formula  case  method  remark  piezoelectric constant d33,f of a clamped film (along its normal) [pm/V]
HfO2 (Pca2₁) doped with Ce at 12.5% of the cation sublattice  (001) film at -2% biaxial strain, one quasi-random Hf28Ce4O64 cell, single domain, axis 1 the long one and 3 along the polarization as counted from fluorite  DFT-r2SCAN  not checked against measurements  -1.75